{"formula": "Ni2ZrGe2", "sg": "P4/nmm, no. 129", "xc": "LDA", "remark": "doubtful: it includes the strain energy of another functional's geometry", "formation energy [eV/atom]": -0.64}
{"formula": "ordered Ba0.125Ca0.875Pb2", "sg": "Pm, no. 6", "xc": "PET-MAD-S 1.6 (machine-learned potential)", "formation energy [eV/atom]": -0.45}
{"formula": "Hf2CuAuZn8", "sg": "Immm, no. 71", "xc": "PBEsol", "formation energy [eV/atom]": -0.19}
{"formula": "Pb2ClF5", "sg": "I4mm, no. 107", "xc": "PET-MAD-S 1.6 (machine-learned potential)", "formation energy [eV/atom]": -2.07}
{"formula": "La2Ni3AlGe4", "sg": "P-4m2, no. 115", "xc": "r²SCAN", "formation energy [eV/atom]": -0.71}
{"formula": "V3Cr5", "sg": "P4/mmm", "xc": "MS-B86bl", "remark": "doubtful: it includes the strain energy of another functional's geometry", "formation energy [eV/atom]": -0.01}
{"formula": "RuNiGe4", "sg": "I4/mcm, no. 140", "xc": "LDA", "formation energy [eV/atom]": -0.22}
{"formula": "Na5HCl4", "sg": "R-3m, no. 166", "xc": "r²SCAN", "formation energy [eV/atom]": -1.71}
{"formula": "ordered Ta0.5Nb0.5P", "sg": "C2, no. 5", "xc": "BEEF-vdW", "formation energy [eV/atom]": -0.96}
{"formula": "Sr2ZnGe2OS6", "sg": "P-421m", "xc": "PBEsol", "formation energy [eV/atom]": -1.30}
{"formula": "Al5AsSe4", "sg": "Immm, no. 71", "xc": "HSE06", "formation energy [eV/atom]": -0.47}
{"formula": "Ba2NbO4", "sg": "I4/mmm, no. 139", "xc": "r²SCAN", "formation energy [eV/atom]": -3.07}
{"formula": "Nb2ZrVB3", "sg": "Cm", "xc": "r²SCAN", "formation energy [eV/atom]": -0.44}
{"formula": "TiPd4", "sg": "I4/m, no. 87", "xc": "BLYP", "remark": "doubtful: it includes the strain energy of another functional's geometry", "formation energy [eV/atom]": -0.41}
{"formula": "Mg2Hg4MnZnTe8", "sg": "I-42m", "xc": "r2SCAN+rVV10", "remark": "doubtful: it includes the strain energy of another functional's geometry", "formation energy [eV/atom]": -0.46}
{"formula": "WMo2Ge6", "sg": "Fmmm, no. 69", "xc": "r2SCAN-L", "remark": "doubtful: it includes the strain energy of another functional's geometry", "formation energy [eV/atom]": 0.04}